TASK gives vacant O site near the boundary between non-crystalline Y2O3 and non-crystalline SiO2 (0.7 Å into the amorphous Y2O3 from interface 1, at a site bonded to 1 Si + 3 Y) (remark: one site in one model; shallow levels aren't counted; a nearby site is lower; a lower state of another sort isn't counted; a lower structure may be missing) an equilibrium charge state for EF = E_VBM of a-Y2O3 of 2 e and an equilibrium defect charge in the n-type limit, EF = EC of amorphous Y2O3 of 0.00 e.

r2SCAN meta-GGA gives an O atom (bonded to 2 In, 1 Ga and 1 Zn; 3.99 Å from the defect) at interstitial H (charge -1; as a hydroxyl; nearest metals In at 2.7 Å, In at 2.7 Å, In at 2.7 Å, In at 2.8 Å and Ga at 3.1 Å) in a-In–Ga–Zn–O with cation ratio In:Ga:Zn = 3:1:1 (remark: not checked against measurements; a learned potential made the glass; metals trap two of the electrons, and in HSE06 such forms are almost never as stable as charge +1; includes a lasting rearrangement of the glass; without the cell's charged background, about 0.2 eV higher per unit of positive charge; with the core hole its sign may differ) an initial-state O 1s binding energy relative to the average for oxygen in the defect-free film of 0.45 eV and an O 1s BE shift (initial state only, same atom, defective minus pristine) of 0.13 eV.

r2SCAN+rVV10 on rev-vdW-DF2 geometries gives an ordered monolayer of the phosphonic acid C6H2F5O3P (R-PO(OH)2 → RPO3H* + ½ H2, R = pentafluorophenyl) on adsorbate-free W(110) surface (3.54 molecules per nm², 2 per cell) (remark: this kind of calculation missed its lab check; such changes were mostly too negative) a change in work function after coating (Δφ) of -1.40 eV.

r2SCAN meta-GGA gives an As vacancy with added 2 H near the interface of Al2O3 on Ga-terminated GaAs(001) (1.7 Å into the GaAs from interface 1, the upper cation-terminated (001) face of GaAs against Al2O3) (remark: one site in one model; the defect moves or rebonds away from this site; includes a wider rearrangement of the stack; not checked against measurements) an EB (positive = exothermic binding) from 2 atomic H, same charge 0 on both sides of the reaction of 5.78 eV and a binding energy w.r.t. 2 gas-phase H atoms (positive when bound), Fermi level at the conduction band edge of GaAs of 6.07 eV.

r2SCAN meta-GGA predicts that an N vacancy near the interface of amorphous Al2O3 on amorphous Si3N4 (4.1 Å into the amorphous Si3N4 from interface 2, at a site bonded to 2 Si, Fermi level at the VBM of amorphous Si3N4, against N2 molecules) (remark: one site in one model; its rebonding leaves an atom further out short of a bond; not checked against measurements) has a formation energy, charge state +2 of 1.04 eV.

HSE06 hybrid DFT predicts that the Ir_i defect in α-Al2O3 (charge -2, spin 1/2, about C1 symmetry, nucleus: Al with 6 O at 1.84 to 1.99 Å, 4.37 Å from the atom with the most spin) (remark: a lower, rearranged state exists; the isotropic part lacks core polarization) has a smallest-magnitude principal value of the ²⁷Al hyperfine tensor of 37.9 MHz, an intermediate-magnitude principal value of the ²⁷Al hyperfine tensor of 38.0 MHz and a principal ²⁷Al hyperfine coupling of largest magnitude of 45.8 MHz.

HSE06 hybrid DFT gives the Sc_Zr–Ta_Zr complex in monoclinic ZrO2 (space group P21/c, #14) (charge +1, spin 1/2, about C1 symmetry, nucleus: O with 3 Zr at 2.06 to 2.16 Å, 2.75 Å from the atom with the most spin) a ¹⁷O principal hyperfine coupling constant (smallest in magnitude) of 0.31 MHz, an intermediate-magnitude principal value of the ¹⁷O hyperfine tensor of 0.50 MHz, a principal component of A(¹⁷O) with the largest absolute value of -18.0 MHz and a core-polarization contribution to the ¹⁷O isotropic hyperfine coupling constant of 5.08 MHz.

rev-vdW-DF2 predicts that the reaction MoO2(CH3C(O)CHC(CH2)O)(acac)* → MoO2(acac)* + CH3C(O)CHC(CH2)O* on Mo(111) (acac: acetylacetonate) (remark: this method missed its lab check) has a transition-state energy relative to the adsorbed reactant of 0.67 eV.

ωB97X-D3(BJ) gives the prereactive complex in the gas-phase abstraction reaction of O atoms with Al(C2H5)3 forming Al(CH3CH)(C2H5)2 and OH (triplet) a d(C–H) for the bond broken by the reaction of 1.10 Å, a Mayer bond order for the carbon–hydrogen bond that undergoes cleavage in the reaction of 0.93, an O-H bond distance (bond that forms during the reaction) of 3.02 Å and a Mayer bond order for the oxygen–hydrogen bond established in the course of the reaction of 0.00.

rev-vdW-DF2//r2SCAN+rVV10 gives the etch step (*O)SiF3 + F(g) → *O• + SiF4(g) (F• breaking the last Si-O back bond, from the Si side; once the site has reacted with 1 HF) on α-quartz SiO2(0001) slab with 9.7 F nm⁻² on the surface (1.44 nm² cell) (remark: not checked against measurements) an adsorption energy before reaction (negative if bound) of -0.17 eV, an energy change of reaction, separated reactants to products after desorption of -0.95 eV, a reaction energy to the adsorbed products, referenced to the separated reactants, excluding desorption of -1.30 eV and a desorption energy (E_des) of the gas-phase product of 0.35 eV.

LAK on r2SCAN geometries gives a Ga atom (bonded to 4 O; 3.63 Å from the defect) at interstitial H (charge -1; as H on metal; nearest metals Zn at 1.6 Å, Zn at 1.7 Å, Zn at 2.9 Å, Zn at 3.1 Å and Ga at 3.2 Å) in Ga-Zn-O in the amorphous phase (Ga:Zn at. ratio 1:2) (remark: such values missed their lab check; a learned potential made the glass; usually not the lowest form at this charge) a ⁷¹Ga quadrupolar coupling constant C_Q of 5.6 MHz.

r2SCAN+rVV10 predicts that the etch step *InCl + HCl(g) → *InCl-Cl + H (on 1 O) (HCl splitting its H-Cl bond; once the site has reacted with 1 HCl) on bare a-InGaZnO4 (at a site with one In that starts bonded to O at 1.96, O at 2.01, O at 2.13 and O at 2.22 Å, 1.16 nm² cell) (remark: one patch of a glass that a learned potential made; the reference surface relaxed to a lower form; the saddle may be that of another motion; the site starts with other ligands than the equation's) has a dipole change Δμ per cell along the outward surface normal (TS minus starting surface) of 0.36 e Å.